{"formula": "Hf₂Fe₃Al", "sg": "P6₃/mmc, no. 194", "xc": "r2SCAN meta-GGA", "theoretical band gap including spin-orbit coupling [eV]": 0.00}
{"formula": "Nb2Co2Pt", "sg": "P4/mbm", "xc": "r2SCAN meta-GGA", "product of resistivity and electron mean free path along the least favourable axis [×10⁻¹⁶ Ω m²]": 28.1}